Ac2O3 (P-3m1) was studied in r2SCAN+rVV10, where its formation energy per atom equals -3.66 eV per atom.

Within isotropic Eliashberg theory in PBEsol, the strontium silver hydride SrAgH3 (Pm-3m, #221) is found to have a superconducting Tc within the isotropic approximation to Eliashberg theory of 0.0 K.

RbNa2CuCl4 (Cmcm) was studied in r²SCAN, where its net magnetization equals 0.00 μB/atom.

Within r²SCAN, the lithium lead zirconium fluoride Li2PbZrF8 (I-4, #82) is found to have a modulus of rigidity (G) of 17 GPa and a tensile modulus of 47 GPa.

Within HSE06, the cesium silver chloride Cs4AgCl3 (P4/mmm, #123) is found to have a theoretical band gap of 1.93 eV.

pyrite-type lead dioxide was studied in r²SCAN, where its mass per unit volume equals 10.28 g cm⁻³, its formation energy ΔEcp relative to the most competing phases equals 35 meV/atom, its cohesive energy Ec equals 3.76 eV per atom and its total density of states (TDOS) at EF equals 0.04 per eV per atom. Experiment gives PbO2 (P42/mnm) a cohesive energy of 970.7 kJ/mol (standard enthalpy of atomisation at 298 K). Experiment gives PbO2 (β, P42/mnm) a density of 9.375 g/cm³ (single crystal).

the sodium copper phosphide NaCuP (P63/mmc, #194) was studied in r²SCAN (remark: the magnetic order is undecided), where its largest atomic magnetic moment equals 0.07 μ_B, its μ0M equals 0.04 T and its modulus of the electron spin polarization P(EF) equals 2 %.

Within PET-OMat, Reuss's bound at 300 K (on a structure that the potential relaxed and DFT didn't), PrBr3 (P63/m) is found to have a KR (300 K, MLIP) of 19 GPa.

trigonal bismuth phosphate was studied in r²SCAN, where its electronic contribution to the dielectric constant from r2SCAN equals 3.41.

PdPt2S6 (P3m1) was studied in r2SCAN+rVV10, where its mass per unit volume equals 6.70 g cm⁻³, its formation energy ΔEcp relative to the most competing phases equals 34 meV/atom and its cohesive energy Ec equals 4.28 eV per atom.

cesium auride (CsAu) (Pm-3m, #221) was studied in r²SCAN, where its electronic contribution to the dielectric constant from r2SCAN equals 5.49.

Within r2SCAN+U, the magnesium cobalt molybdenum oxide Mg2CoMoO6 (R3, #146) is found to have a net magnetization of 0.00 μB/atom.

Within r²SCAN, intermetallic LuPt2Ga2 (I4/mmm, #139) is found to have a mass per unit volume of 12.99 g cm⁻³, a formation energy ΔEcp relative to the most competing phases of 89 meV/atom, a cohesive energy Ec of 5.23 eV per atom and a total density of states (TDOS) at EF of 0.49 per eV per atom.

Cs2LiSbS4 (I-42m) was studied in r2SCAN+rVV10, where its dh equals 0.0 pC/N, its maximum shear-mode piezoelectric charge coefficient equals 38.8 pC/N and its k²_max (thickness-shear mode) equals 8.6 %.

intermetallic SrZn2 (Imma, #74) was studied in r²SCAN, where its mass per unit volume equals 5.18 g cm⁻³, its formation energy ΔEcp relative to the most competing phases equals -11 meV/atom, its cohesive energy Ec equals 1.83 eV per atom and its total density of states (TDOS) at EF equals 0.52 per eV per atom.

LiScF4 (I41/a) was studied in r²SCAN, where its volume per atom equals 10.3 Å^3/atom.